DFT results

[PET-MAD-S 1.6 (machine-learned potential)] La4Pt3AuGe8 [Cm]: v_t (polycrystal) = 1.867 km/s, Debye temperature (elastic) = 224.3 K
[r2SCAN] Ca2TaNb3Ru6 intermetallic [I4mm, no. 107]: v_t (polycrystal) = 2.897 km/s, Debye temperature (elastic) = 371.6 K
[PBEsol] SrPS4 [P-1, no. 2]: v_t (polycrystal) = 1.714 km/s, Debye temperature (elastic) = 197.7 K
[MACE-MPA-0 (machine-learned potential)] Zr3Sc5Fe2Co6 intermetallic [C2, no. 5]: v_t (polycrystal) = 2.900 km/s, Debye temperature (elastic) = 386.5 K
[EAM (force field)] Pt8CuAg intermetallic [P4/m, no. 83]: v_t (polycrystal) = 1.886 km/s, Debye temperature (elastic) = 259.4 K
[PET-MAD-S 1.6+D3(BJ) (machine-learned potential)] KFr3BrCl3 [Amm2, no. 38]: v_t (polycrystal) = 0.933 km/s, Debye temperature (elastic) = 90.03 K
[PET-OMat-S (machine-learned potential)] lutetium scandium germanide (Lu3ScGe4) [Cm, no. 8]: v_t (polycrystal) = 2.479 km/s, Debye temperature (elastic) = 296.8 K
[PET-OMat-S (machine-learned potential)] ZnCdMgSeS2 [C2, no. 5]: v_t (polycrystal) = 2.319 km/s, Debye temperature (elastic) = 267.6 K
[MACE-MPA-0+D3(BJ) (machine-learned potential)] ZnMgGeSiO6 [Cc, no. 9]: v_t (polycrystal) = 3.228 km/s, Debye temperature (elastic) = 475.9 K
[SevenNet-l3i5 (machine-learned potential)] Pd6Ni2AgSn3 intermetallic [C2/m, no. 12]: v_t (polycrystal) = 2.013 km/s, Debye temperature (elastic) = 267.0 K
[PET-OMat-S (machine-learned potential)] GaCd2CuTe3S [Cm, no. 8]: v_t (polycrystal) = 1.830 km/s, Debye temperature (elastic) = 197.6 K
[SevenNet-l3i5 (machine-learned potential)] CsRbPdH4 [P-4n2]: v_t (polycrystal) = 1.072 km/s, Debye temperature (elastic) = 124.6 K